DFT results

Task: estimate the r²SCAN+rVV10 result for NiTa2O4Se2 (C2/c) (remark: the magnetic order is undecided).
Answer: net magnetic moment 0.00 μB/atom

Task: estimate the r²SCAN+rVV10 result for AuTi3Sb5 (P2_1/m).
Answer: net magnetic moment 0.00 μB/atom

Task: estimate the HSEsol result for TiPdO4 (Cmmm).
Answer: net magnetic moment 0.00 μB/atom

Q: What does r²SCAN give for VCuCaOF6 (Ima2)?
A: The net magnetic moment is 0.00 μB/atom.